DFT results

A cadmium-on-gallium substitution (Cd<sub>Ga</sub>) in CuAu-I ordered InGaAs<sub>2</sub> in No. 115 (-1 charge state, (001) monolayer superlattice of In and Ga planes approximating the largely random alloy) was studied in DFT-r2SCAN (remark: such values missed their lab check, which had only other elements; one k-point can split like atoms by about 0.3 eV), where its average change in indium 3d binding energy from its perfect-crystal value for 8 atoms 4.2 Å from the defect center (initial-state approximation) equals -0.27 eV and its average change in gallium 2p binding energy from its perfect-crystal value for 4 atoms 4.2 Å from the defect center (initial-state approximation) equals -0.33 eV.
A selenium-on-phosphorus substitution (Se<sub>P</sub>) in zinc-blende indium phosphide in No. 216 (in the q = +1 charge state) was studied in DFT-r2SCAN (remark: such values missed their lab check, which had only other elements; one k-point can split like atoms by about 0.3 eV), where its average change in indium 3d binding energy from its perfect-crystal value for 4 atoms 2.7 Å from the defect center (initial-state approximation) equals 0.58 eV and its average change in phosphorus 2p binding energy from its perfect-crystal value for 11 atoms 4.2 Å from the defect center (initial-state approximation) equals 0.28 eV.